VAl2S4 [No. 166] by r²SCAN+rVV10 => modulus of elasticity in tension 59 GPa
normal spinel Ga2MgO4, temperature: 300 by DFT (r2SCAN) => c-axis lattice thermal conductivity at room temperature from the Boltzmann transport equation with r2SCAN 22.47 W/mK [lab value: thermal conductivity = 16.26 W/(m K) (spinel, single crystal, 298 K)]